Calculations on LaCu2Ge2 (I4/mmm) with DFT (PBEsol) yield a density of states within about 0.2 eV of the Fermi energy of 0.280 states/eV per atom.
Calculations on the EuGe2-type barium disilicide (11$\bar{2}$0) surface (10.1 Å thick) with DFT (r2SCAN) yield a density of states within about 0.2 eV of the Fermi energy of 0.291 states/eV per atom.